Simulation summary

* step in which adsorbed Ti(CH₃)Cl₃ and adsorbed AlCl₂ react to give adsorbed Ti(CH₃)Cl₂ and adsorbed AlCl₃ on Al-terminated Al₃Ti(110): rev-vdW-DF2 Ti–Cl distance in the transition state, breaking bond 3.45 Å, TS Cl···Al distance (bond formation) 2.30 Å, imaginary frequency of the transition state (magnitude, rigid slab) 33 1/cm, net atomic Bader charges summed over the adsorbate in the transition state -2.20 e, zero-point energy correction to the forward activation energy -0.02 eV